First-principles data

ScNiRhAu [Pmmm, orthorhombic] by DFT (r2SCAN) → Ni NQCC (absolute value) 7.08 MHz, highest Ni NQR frequency 3.63 MHz, V_zz at the Rh nucleus -7.41 ×10²¹ V/m², Rh-site field-gradient asymmetry parameter 0.29
Ca3Ir4Ge4 [Immm, orthorhombic] by DFT (r2SCAN) → real dielectric function ε_1(633 nm) -0.52, imaginary part of the dielectric function at 633 nm 20